With HSE06, we obtain for CaFeInO4 [No. 63] a calculated direct band gap of 3.14 eV. Calculations on Sc2CoInC [No. 123] with r2SCAN yield an average QTAIM charge of Sc of 1.56 e, an average QTAIM charge of Co of 0.01 e, an average QTAIM charge of In of -1.30 e and an average QTAIM charge of C of -1.83 e. Calculations on NaPbNpCl6 [No. 163] with r²SCAN+rVV10 yield an energy above the ground-state hull of 86 meV atom⁻¹, an atomization energy per atom of 3.90 eV atom⁻¹, a calculated density of 4.27 g/cm3 and a ΔH_f (incl. SOC) of -1.922 eV atom⁻¹. With r2SCAN, we obtain for Cs2LiAgF6 [No. 164] an E_form of -2.4 eV atom⁻¹. Calculations on Mg2Ta2Ir3 [No. 166] with r2SCAN yield an average imaginary part of the interband relative permittivity (800–2500 nm) of 19. With r²SCAN+rVV10, we obtain for K2HgGeSe4 [No. 121] a pressure coefficient of the band gap dE_g/dP of -50.2 meV/GPa, a calculated change in band gap per unit volumetric strain of 1.32 eV, a calculated change in the smallest direct energy gap per unit volumetric strain of 1.75 eV and a B of 26.4 GPa. Calculations on Mg2Zr2Pd3 [No. 160] with r2SCAN yield a width of the photon-energy range with hyperbolic dispersion of 0.00 eV and an average imaginary part of the interband relative permittivity (800–2500 nm) of 49. With r2SCAN, we obtain for ScCuZn [Amm2] a volume-normalised absorption cross-section of a small spherical particle in water over 400–700 nm of 24 μm²/μm³ and a volume-normalised absorption cross-section of a small spherical particle in water over 700–1350 nm of 4.7 μm²/μm³.